First-principles data

* hexagonal Pd<sub>6</sub>Ge<sub>2</sub>Si (No. 189): DFT (PBEsol) phonon-limited resistivity at 300 K 17.5 μΩ cm
* Ti<sub>3</sub>GaC<sub>2</sub> MAX phase: DFT (PBEsol) phonon-limited resistivity at 300 K 17.4 μΩ cm
* tetragonal Sc<sub>2</sub>RuNi (No. 123): DFT (PBEsol) phonon-limited resistivity at 300 K 6.6 μΩ cm
* tetragonal YAuInGa<sub>4</sub> (No. 123): DFT (PBEsol) phonon-limited resistivity at 300 K 23.4 μΩ cm
* tetragonal TiAuAl (No. 107): DFT (PBEsol) phonon-limited resistivity at 300 K 18.3 μΩ cm
* Ti3B2 (P4/mbm): DFT (PBEsol) phonon-limited resistivity at 300 K 43.1 μΩ cm
* ZnPd5Al4 (P4/mmm): DFT (PBEsol) phonon-limited resistivity at 300 K 9.4 μΩ cm
* trigonal Mo<sub>2</sub>RuAl<sub>9</sub> (No. 149): DFT (r2SCAN) phonon-limited resistivity at 300 K 60.1 μΩ cm
* orthorhombic Ag<sub>3</sub>Al<sub>5</sub> (No. 42): DFT (r2SCAN) phonon-limited resistivity at 300 K 7.7 μΩ cm
* Ti3RuAl3Sn2 (P-62m): DFT (r2SCAN) phonon-limited resistivity at 300 K 104.8 μΩ cm
* trigonal Ti<sub>2</sub>W<sub>7</sub> (No. 164): DFT (PBEsol) phonon-limited resistivity at 300 K 7.9 μΩ cm
* HfCuGa5 (P4/mmm): DFT (PBEsol) phonon-limited resistivity at 300 K 23.7 μΩ cm
* cubic CuNiSb (No. 216): DFT (r2SCAN) phonon-limited resistivity at 300 K 7.2 μΩ cm
* fcc calcium, ε_[111] = -1.5%, uniaxial: DFT (r2SCAN) phonon-limited resistivity at 300 K 6.2 μΩ cm; vs lab value: unstrained Ca (fcc, Fm-3m): resistivity 3.43 μΩ cm
* Ti6InSb2 (P-62m): DFT (r2SCAN) (remark: doubtful) phonon-limited resistivity at 300 K 65.2 μΩ cm
* tetragonal BaCdAu<sub>2</sub>Ga (No. 119): DFT (r2SCAN) phonon-limited resistivity at 300 K 34.5 μΩ cm